DFT results

Q: What does r²SCAN give for Ti at the Σ3(112)[11̄0] symmetric tilt GB in fcc Ir (solute concentration per unit boundary area: 1.38 nm⁻²) (remark: this method missed its lab check; the solute's site lies off the boundary plane)?
A: The E_seg at the most stable site (reference: most stable site in bulk Ir, negative = bound) is 0.11 eV.